Simulation summary

* Nb8AuSe20 (C2/m): r²SCAN+rVV10 mean Bader effective charge Q_B of Au 0.04 e, mean Bader effective charge Q_B of Nb 1.56 e, mean Bader effective charge Q_B of Se -0.62 e
* Ni9CaSi3 (C2/m): DFT (r2SCAN) mean Bader effective charge Q_B of Ca 1.34 e, mean Bader effective charge Q_B of Ni -0.23 e, mean Bader effective charge Q_B of Si 0.25 e
* Al3AuCuNiZr3 (P-6): DFT (r2SCAN) mean Bader effective charge Q_B of Zr 1.54 e, mean Bader effective charge Q_B of Ni -2.88 e, mean Bader effective charge Q_B of Cu -2.09 e, mean Bader effective charge Q_B of Au -2.86 e, mean Bader effective charge Q_B of Al 1.07 e
* TaSbO4 (Pnna): DFT (r2SCAN) mean Bader effective charge Q_B of Ta 3.06 e, mean Bader effective charge Q_B of Sb 2.04 e, mean Bader effective charge Q_B of O -1.27 e